1. Si channel with an a-Hf0.9Ca0.1O1.9 dielectric: r2SCAN meta-GGA (remark: a learned potential made the glass; this method failed its lab check) volumetric mass density of the gate dielectric 8.513 g cm⁻³, ion-clamped dielectric constant of the insulator 4.005